Calculated properties

Rb2HgPdF6 (space group Fm-3m) / r²SCAN / nearest neighbours (Pd–F) 2.15 Å / nearest neighbours (Hg–F) 2.27 Å / nearest neighbours (Rb–F) 3.13 Å
Nb₂CoS₆ (space group P1̄) / r²SCAN+rVV10 / nearest neighbours (Co–S) 2.19 Å / nearest neighbours (Nb–S) 2.47 Å